Computed values

Within LDA (VWN), AlLiSe2 (P-3m1) is found to have a hole effective mass m_h* harmonically averaged over directions of 0.466 mₑ. MgLi2SiSe4 (I-4) was studied in OFR2 (remark: doubtful), where its hole effective mass m_h* harmonically averaged over directions equals 1.121 mₑ. SnCa2Te3 (P-3m1) was studied in DFT (PBEsol), where its hole effective mass m_h* harmonically averaged over directions equals 0.306 mₑ, its modulus of rigidity (Hill average) equals 24.95 GPa, its E_Hill equals 62.52 GPa, its C11 equals 72.10 GPa and its C12 equals 20.92 GPa. Within DFT-LDA, RbN3 (P4/mmm) is found to have a hole effective mass m_h* harmonically averaged over directions of 1.706 mₑ. BiRb2CsF6 (R3) was studied in GAM (remark: doubtful), where its hole effective mass m_h* harmonically averaged over directions equals 3.641 mₑ. Within mTASK, Sn3SrS4 (R-3m) is found to have a hole effective mass m_h* harmonically averaged over directions of 0.185 mₑ. BiSbTe3 (Pmn21) was studied in DFT-LDA, where its hole effective mass m_h* harmonically averaged over directions equals 0.385 mₑ. As measured, BiSbTe3 (R-3m) has a hole mass of 0.14 m_e (single crystal, cyclotron mass, p-type metallic sample, Shubnikov-de Haas oscillations). Within DFT (r2SCAN), Cs2PbBrI3 (Immm) is found to have a hole effective mass m_h* harmonically averaged over directions of 0.314 mₑ. Within DFT-LDA, Sn2Cs2O3 (R-3m) is found to have a hole effective mass m_h* harmonically averaged over directions of 0.168 mₑ, a modulus of rigidity (Hill average) of 20.86 GPa, an E_Hill of 50.95 GPa, a C11 of 89.86 GPa and a C12 of 25.21 GPa. Within DFT (r2SCAN), AlB4N5 (R3m) is found to have a hole effective mass m_h* harmonically averaged over directions of 0.931 mₑ. Within DFT (r2SCAN), HfSi3C4 (R3m) is found to have a hole effective mass m_h* harmonically averaged over directions of 0.651 mₑ. BaAl2S2Se2 (Cccm) was studied in AK13, where its hole effective mass m_h* harmonically averaged over directions equals 1.099 mₑ. Within DFT (r2SCAN), La4Sc2O9 (P3m1) is found to have a hole effective mass m_h* harmonically averaged over directions of 5.513 mₑ. Within r²SCAN+D4, Lu2TeSeH2 (P-6m2) (1/1 SL) is found to have a hole effective mass m_h* harmonically averaged over directions of 0.204 mₑ. InKSe (Cmcm) was studied in DFT (r2SCAN) (remark: doubtful: the gap is so narrow that the bands may be inverted), where its hole effective mass m_h* harmonically averaged over directions equals 0.063 mₑ. Within DFT (r2SCAN), Lu4N2Te2Se (C2/m) is found to have a hole effective mass m_h* harmonically averaged over directions of 0.342 mₑ and a highest Gamma-point phonon wavenumber of the calculated cell of 674.1 cm-1. Within DFT (r2SCAN), Ca3SSe2 (P-3m1) is found to have a hole effective mass m_h* harmonically averaged over directions of 0.482 mₑ. Within WC, InScAg2S4 (I-4) is found to have a hole effective mass m_h* harmonically averaged over directions of 1.978 mₑ, a modulus of rigidity (Hill average) of 9.26 GPa, an E_Hill of 26.56 GPa, a highest Gamma-point phonon wavenumber of the calculated cell of 352.6 cm-1, a ν_VRH of 0.435 and a polycrystalline P-wave velocity of 4.270 km s⁻¹. SnAl2CaO6 (R3) was studied in DFT-LDA (remark: doubtful), where its hole effective mass m_h* harmonically averaged over directions equals 2.466 mₑ. Within DFT-LDA, CaKClBr2 (Cmcm) is found to have a hole effective mass m_h* harmonically averaged over directions of 1.147 mₑ, a modulus of rigidity (Hill average) of 13.55 GPa, an E_Hill of 34.99 GPa, a ν_VRH of 0.291, a polycrystalline P-wave velocity of 3.767 km s⁻¹ and a polycrystalline shear wave velocity of 2.043 km s⁻¹. Within DFT (r2SCAN), Zn5PbS4Te2 (Cm) is found to have a hole effective mass m_h* harmonically averaged over directions of 0.533 mₑ. Li3NaCl2I2 (C2) was studied in DFT (r2SCAN) (remark: doubtful), where its hole effective mass m_h* harmonically averaged over directions equals 4.844 mₑ. Ag2BeSiS4 (I-42m) was studied in BEEF-vdW, where its hole effective mass m_h* harmonically averaged over directions equals 1.242 mₑ, its modulus of rigidity (Hill average) equals 25.34 GPa, its E_Hill equals 67.07 GPa, its C11 equals 80.12 GPa, its C12 equals 54.29 GPa and its C13 equals 49.02 GPa. AlCrH6 (R-3) was studied in PBEsol+U, where its hole effective mass m_h* harmonically averaged over directions equals 0.629 mₑ and its highest spin moment of any atom equals 2.909 μB.